First-principles data

[DFT-LDA] hexagonal diamond Si [P63/mmc], +3% biaxial strain in the (0001) plane: lowest Γ-point phonon frequency excluding acoustic modes (imaginary reported as negative) = 93.40 cm-1